Task: estimate the r2SCAN with half a core hole result for an O atom (neighbours Ga at 1.91 Å (which has 5 O), Zn at 1.94 Å (4 O), Zn at 2.07 Å (4 O), Zn at 2.22 Å (4 O); 3.93 Å from the defect) at an O vacancy (charge 0; the missing O was bonded to 3 In and 1 Ga; nearest metals Ga at 1.7 Å, In at 2.2 Å, In at 2.5 Å, In at 2.6 Å and Zn at 3.1 Å) in non-crystalline In–Ga–Zn oxide with [In]:[Ga]:[Zn] = 1:3:2 (1 eV broadening, energies calibrated against the measured ZnO peak) (remark: not checked against measurements; a learned potential made the glass).
Answer: peak cross-section of the O K-edge absorption (1st of 3 peaks) 1.69 Mb, peak cross-section of the O K-edge absorption (2nd of 3 peaks) 0.53 Mb and peak cross-section of the O K-edge absorption (3rd of 3 peaks) 0.53 Mb

Task: estimate the r2SCAN with a full core hole result for an O atom (neighbours Zn at 1.92 Å (which has 4 O), In at 2.08 Å (5 O), In at 2.08 Å (5 O); 3.91 Å from the defect) at an O vacancy (charge 0; the missing O was bonded to 2 In and 2 Zn; nearest metals In at 1.4 Å, Zn at 1.8 Å, In at 2.4 Å, Zn at 2.8 Å and In at 3.8 Å) in InGaZnO$_{4}$ in the amorphous phase (1 eV broadening, energies calibrated against the measured ZnO peak) (remark: not checked against measurements; a learned potential made the glass).
Answer: peak cross-section of the O K-edge absorption (1st of 3 peaks) 0.91 Mb, peak cross-section of the O K-edge absorption (2nd of 3 peaks) 0.81 Mb and peak cross-section of the O K-edge absorption (3rd of 3 peaks) 0.63 Mb

Task: estimate the r2SCAN with a full core hole result for an O atom (neighbours Zn at 1.93 Å (which has 4 O), Zn at 1.99 Å (4 O), In at 2.10 Å (6 O), In at 2.24 Å (6 O)) in amorphous In-Zn oxide (In:Zn = 1:1) (defect-free, quenched sample 4, 1 eV broadening, energy scale calibrated to ZnO's measured peak) (remark: not checked against measurements; a learned potential made the glass).
Answer: peak cross-section of the O K-edge absorption (1st of 3 peaks) 0.88 Mb, peak cross-section of the O K-edge absorption (2nd of 3 peaks) 0.92 Mb and peak cross-section of the O K-edge absorption (3rd of 3 peaks) 0.73 Mb

Task: estimate the r2SCAN with half a core hole result for an O atom (neighbours In at 2.05 Å (which has 5 O), In at 2.08 Å (5 O), In at 2.31 Å (6 O), In at 2.56 Å (6 O)) in non-crystalline In–Ga–Zn oxide with [In]:[Ga]:[Zn] = 3:1:2 (quenched, defect-free, sample ID 3, 1 eV broadening applied, energy calibrant: measured ZnO peak) (remark: not checked against measurements; a learned potential made the glass).
Answer: peak cross-section of the O K-edge absorption (1st of 3 peaks) 1.36 Mb, peak cross-section of the O K-edge absorption (2nd of 3 peaks) 0.87 Mb and peak cross-section of the O K-edge absorption (3rd of 3 peaks) 0.46 Mb

Task: estimate the r2SCAN with a full core hole result for an O atom (neighbours Ga at 1.80 Å (which has 4 O), In at 2.06 Å (4 O), Zn at 2.06 Å (5 O); 3.22 Å from the defect) at an O vacancy (charge 0; the missing O was bonded to 3 In and 1 Ga; nearest metals Ga at 1.6 Å, In at 1.8 Å, In at 2.4 Å, In at 2.7 Å and In at 3.4 Å) in non-crystalline In–Ga–Zn oxide with [In]:[Ga]:[Zn] = 3:1:1 (1 eV broadening, energies calibrated against the measured ZnO peak) (remark: not checked against measurements; a learned potential made the glass).
Answer: peak cross-section of the O K-edge absorption (1st of 3 peaks) 0.98 Mb, peak cross-section of the O K-edge absorption (2nd of 3 peaks) 0.62 Mb and peak cross-section of the O K-edge absorption (3rd of 3 peaks) 0.52 Mb

Task: estimate the LAK with a full core hole on r2SCAN geometries result for an O atom (neighbours Zn at 2.00 Å (which has 3 O), In at 2.06 Å (5 O), In at 2.11 Å (5 O); 2.92 Å from the defect) at an O vacancy (charge 0; the missing O was bonded to 3 In and 1 Zn; nearest metals Zn at 1.8 Å, In at 1.9 Å, In at 2.1 Å, In at 2.2 Å and In at 3.6 Å) in non-crystalline In–Ga–Zn oxide with [In]:[Ga]:[Zn] = 2:1:1 (1 eV broadening, energies calibrated against the measured ZnO peak) (remark: not checked against measurements; a learned potential made the glass; includes a lasting rearrangement of the glass).
Answer: peak cross-section of the O K-edge absorption (1st of 5 peaks) 0.70 Mb, peak cross-section of the O K-edge absorption (2nd of 5 peaks) 0.69 Mb, peak cross-section of the O K-edge absorption (3rd of 5 peaks) 0.69 Mb, peak cross-section of the O K-edge absorption (4th of 5 peaks) 0.42 Mb and peak cross-section of the O K-edge absorption (5th of 5 peaks) 0.47 Mb

Q: What does LAK with a full core hole on r2SCAN geometries give for an O atom (neighbours Zn at 1.90 Å (which has 3 O), Zn at 1.98 Å (4 O), Zn at 2.00 Å (4 O), In at 2.24 Å (6 O); 2.55 Å from the defect) at an O vacancy (charge +2; the missing O was bonded to 2 In and 2 Zn; nearest metals Zn at 2.1 Å, In at 2.1 Å, In at 2.5 Å, Zn at 2.7 Å and Zn at 3.3 Å) in non-crystalline In–Ga–Zn oxide with [In]:[Ga]:[Zn] = 1:1:2 (1 eV broadening, energies calibrated against the measured ZnO peak) (remark: not checked against measurements; a learned potential made the glass)?
A: The peak cross-section of the O K-edge absorption (1st of 3 peaks) is 0.91 Mb, the peak cross-section of the O K-edge absorption (2nd of 3 peaks) is 0.71 Mb and the peak cross-section of the O K-edge absorption (3rd of 3 peaks) is 0.48 Mb.

Task: estimate the r2SCAN with a full core hole result for an O atom (neighbours Ga at 1.83 Å (which has 4 O), Ga at 1.86 Å (4 O), Ga at 1.96 Å (5 O)) in amorphous InGaO_x (In/Ga = 1/1) (quenched, defect-free, sample ID 3, 1 eV broadening applied, energy calibrant: measured ZnO peak) (remark: not checked against measurements; a learned potential made the glass).
Answer: peak cross-section of the O K-edge absorption (1st of 2 peaks) 1.37 Mb and peak cross-section of the O K-edge absorption (2nd of 2 peaks) 0.44 Mb

Task: estimate the r2SCAN with a full core hole result for an O atom (neighbours Ga at 1.90 Å (which has 5 O), In at 2.10 Å (5 O), In at 2.20 Å (6 O), In at 2.32 Å (6 O)) in amorphous In-Ga oxide (In:Ga = 3:1) (defect-free, quenched sample 3, 1 eV broadening, energy scale calibrated to ZnO's measured peak) (remark: not checked against measurements; a learned potential made the glass).
Answer: peak cross-section of the O K-edge absorption (1st of 2 peaks) 1.11 Mb and peak cross-section of the O K-edge absorption (2nd of 2 peaks) 0.83 Mb

Q: What does LAK with a full core hole on r2SCAN geometries give for an O atom (of a hydroxyl; neighbours In at 2.23 Å (which has 6 O), In at 2.28 Å (6 O), In at 2.38 Å (6 O), In at 2.58 Å (6 O); H at 0.970 Å; 0.97 Å from the defect) at interstitial H (charge +1; as a hydroxyl; nearest metals In at 2.5 Å, In at 2.5 Å, In at 2.6 Å, In at 2.7 Å and In at 2.8 Å) in In$_{2}$O$_{3}$ in the amorphous phase (1 eV broadening, energies calibrated against the measured ZnO peak) (remark: not checked against measurements; a learned potential made the glass)?
A: The peak cross-section of the O K-edge absorption (1st of 2 peaks) is 1.15 Mb and the peak cross-section of the O K-edge absorption (2nd of 2 peaks) is 1.11 Mb.

Q: What does r2SCAN with half a core hole give for an O atom (neighbours Ga at 1.88 Å (which has 4 O), Zn at 2.01 Å (4 O), In at 2.16 Å (5 O), In at 2.49 Å (7 O)) in amorphous In-Ga-Zn oxide (In:Ga:Zn = 1:2:1) (defect-free, quenched sample 2, 1 eV broadening, energy scale calibrated to ZnO's measured peak) (remark: not checked against measurements; a learned potential made the glass)?
A: The peak cross-section of the O K-edge absorption (1st of 3 peaks) is 1.36 Mb, the peak cross-section of the O K-edge absorption (2nd of 3 peaks) is 0.91 Mb and the peak cross-section of the O K-edge absorption (3rd of 3 peaks) is 0.40 Mb.

Task: estimate the r2SCAN with half a core hole result for an O atom (neighbours In at 2.12 Å (which has 4 O), In at 2.19 Å (5 O), In at 2.26 Å (4 O), In at 2.46 Å (5 O); 2.33 Å from the defect) at an O vacancy (charge 0; the missing O was bonded to 4 In; nearest metals In at 1.5 Å, In at 2.1 Å, In at 2.2 Å, In at 2.6 Å and Zn at 3.7 Å) in amorphous In-Ga-Zn oxide (In:Ga:Zn = 5:1:6) (1 eV broadening, energy scale calibrated to ZnO's measured peak) (remark: not checked against measurements; a learned potential made the glass).
Answer: peak cross-section of the O K-edge absorption (1st of 3 peaks) 1.13 Mb, peak cross-section of the O K-edge absorption (2nd of 3 peaks) 0.82 Mb and peak cross-section of the O K-edge absorption (3rd of 3 peaks) 1.08 Mb

Task: estimate the r2SCAN with half a core hole result for an O atom (neighbours Zn at 1.96 Å (which has 4 O), In at 2.15 Å (5 O), In at 2.16 Å (6 O), In at 2.25 Å (6 O)) in non-crystalline In–Ga–Zn oxide with [In]:[Ga]:[Zn] = 2:1:2 (quenched, defect-free, sample ID 4, 1 eV broadening applied, energy calibrant: measured ZnO peak) (remark: not checked against measurements; a learned potential made the glass).
Answer: peak cross-section of the O K-edge absorption (1st of 2 peaks) 0.94 Mb and peak cross-section of the O K-edge absorption (2nd of 2 peaks) 1.02 Mb

Task: estimate the r2SCAN with a full core hole result for an O atom (neighbours Ga at 1.85 Å (which has 4 O), Ga at 1.89 Å (4 O), Ga at 2.05 Å (5 O); 3.57 Å from the defect) at an O vacancy (charge 0; the missing O was bonded to 2 Ga; nearest metals Ga at 1.3 Å, Ga at 1.6 Å, Ga at 3.0 Å, Ga at 3.5 Å and Ga at 3.7 Å) in Ga$_{2}$O$_{3}$ in the amorphous phase (1 eV broadening, energies calibrated against the measured ZnO peak) (remark: not checked against measurements; a learned potential made the glass; includes a lasting rearrangement of the glass).
Answer: peak cross-section of the O K-edge absorption (1st of 4 peaks) 1.20 Mb, peak cross-section of the O K-edge absorption (2nd of 4 peaks) 0.87 Mb, peak cross-section of the O K-edge absorption (3rd of 4 peaks) 0.92 Mb and peak cross-section of the O K-edge absorption (4th of 4 peaks) 0.34 Mb

Task: estimate the r2SCAN with half a core hole result for the mean spectrum of 32 random O atoms in non-crystalline In–Ga–Zn oxide with [In]:[Ga]:[Zn] = 2:2:1 (no defects, spectrum broadened by 1 eV and calibrated in energy to the experimental ZnO peak) (remark: not checked against measurements; a learned potential made the glass).
Answer: peak cross-section of the O K-edge absorption (the only peak) 0.92 Mb

Task: estimate the LAK with a full core hole on r2SCAN geometries result for an O atom (neighbours In at 2.04 Å (which has 5 O), Zn at 2.04 Å (4 O), Zn at 2.05 Å (5 O), Zn at 2.43 Å (5 O), Zn at 2.45 Å (5 O)) in amorphous InZnO_x (In/Zn = 1/3) (quenched, defect-free, sample ID 2, 1 eV broadening applied, energy calibrant: measured ZnO peak) (remark: not checked against measurements; a learned potential made the glass).
Answer: peak cross-section of the O K-edge absorption (the only peak) 0.96 Mb

Task: estimate the r2SCAN with half a core hole result for an O atom (neighbours Ga at 1.82 Å (which has 4 O), Zn at 1.89 Å (4 O), Zn at 1.94 Å (4 O)) in non-crystalline In–Ga–Zn oxide with [In]:[Ga]:[Zn] = 1:1:4 (quenched, defect-free, sample ID 4, 1 eV broadening applied, energy calibrant: measured ZnO peak) (remark: not checked against measurements; a learned potential made the glass).
Answer: peak cross-section of the O K-edge absorption (1st of 2 peaks) 1.30 Mb and peak cross-section of the O K-edge absorption (2nd of 2 peaks) 0.93 Mb

Q: What does r2SCAN with half a core hole give for an O atom (neighbours Ga at 1.96 Å (which has 4 O), In at 2.11 Å (5 O), In at 2.16 Å (5 O), In at 2.65 Å (6 O); 1.96 Å from the defect) at an O vacancy (charge +2; the missing O was bonded to 3 In and 1 Ga; nearest metals In at 2.2 Å, In at 2.3 Å, In at 2.4 Å, Ga at 2.4 Å and In at 3.1 Å) in amorphous In-Ga-Zn oxide (In:Ga:Zn = 4:1:1) (1 eV broadening, energy scale calibrated to ZnO's measured peak) (remark: not checked against measurements; a learned potential made the glass)?
A: The peak cross-section of the O K-edge absorption (1st of 3 peaks) is 1.36 Mb, the peak cross-section of the O K-edge absorption (2nd of 3 peaks) is 0.68 Mb and the peak cross-section of the O K-edge absorption (3rd of 3 peaks) is 0.52 Mb.